Simulation summary

hafnium(IV) sulfate (space group Pnma), at 300 K by DFT (r2SCAN) -> median phonon MFP for thermal transport 7.4 nm, median phonon lifetime (heat-carrying modes) 3.0 ps
K2Co(CO3)2·4H2O (space group P21/c), at 300 K by r²SCAN+U+rVV10 -> median phonon MFP for thermal transport 8.6 nm, median phonon lifetime (heat-carrying modes) 4.2 ps
wurtzite InN (space group P63mc), at 600 K by DFT (r2SCAN) -> median phonon MFP for thermal transport 100 nm, median v_g (heat carriers) 2.7 km/s, median phonon lifetime (heat-carrying modes) 28 ps
Yb2RuH6 (space group Fm-3m), at 300 K by DFT (r2SCAN) -> median phonon MFP for thermal transport 39 nm, median phonon lifetime (heat-carrying modes) 18 ps